Calculations on trigonal Pd2NaH2 (P-3m1, no. 164) with PBEsol yield a H s-projected DOS at the Fermi energy of 0.039 per eV per atom of any kind. With r2SCAN, we obtain for rhombohedral RuNaCs3H6 (R-3m, no. 166) a H s-projected DOS at the Fermi energy of 0.000 per eV per atom of any kind. With r2SCAN, we obtain for tetragonal Ni2Mg3H12 (P-4m2, no. 115) a H s-projected DOS at the Fermi energy of 0.106 per eV per atom of any kind.